Simulation summary

Calculations on the gas-phase reaction HiPr-amd → CH3CH(CH3)NHC(CH3)NH + CH3CHCH2 (HiPr-amd: N,N'-diisopropylacetamidine) with rev-vdW-DF2//PBE0-D3(BJ) (remark: not checked against measurements) yield a reaction enthalpy at 298 K of 72.9 kJ/mol.
Calculations on tetrakis(dimethylamido)hafnium adsorbed on a full inhibitor layer of bis(dimethylamino)dimethylsilane (bound by SiMe2(NMe2)2 + H* → SiC4H12N* + C2H7N; 1.8 per nm²), less one molecule per cell, on a-Al2O3 (7.2 OH/nm²) (slab cell with a surface area of 1.11 nm²) with transition-state theory on r²SCAN+rVV10 (remark: not checked against measurements; crowded by its periodic images; one patch of a glass that a learned potential made; the slab has a lower form; with estimated vibrations) yield a Arrhenius activation energy of molecular desorption (250 °C) of 1.40 eV, a log10 of the prefactor of molecular desorption in s⁻¹ (250 °C) of 22.3, a log10 of the rate constant of molecular desorption in s⁻¹ (150 °C) of 5.6, a log10 of the rate constant of molecular desorption in s⁻¹ (250 °C) of 8.8 and a log10 of the rate constant of molecular desorption in s⁻¹ (350 °C) of 10.9.